Simulation summary

Task: estimate the RPBE + transition-state theory with r2SCAN vibrations result for the Si vacancy on Ni/Si-terminated fluorite NiSi2(110) (ideal cut) (remark: the same calculation in r2SCAN missed its lab check on pure metals' adatoms; this ideal face wouldn't be stable in equilibrium).
Answer: decimal logarithm of the defect diffusivity in cm²/s for surface migration across [1̄10] at 300 °C -9.9

Task: estimate the r2SCAN + transition-state theory with r2SCAN vibrations result for V_Al-V_Ta divacancy in intermetallic Al₃Ta [I4/mmm] (D022 structure) (remark: this method missed its lab check on diffusion in compounds; a lower path may exist).
Answer: log10 D_defect (cm²/s) at 300 °C, in-plane (⊥ c) -24.1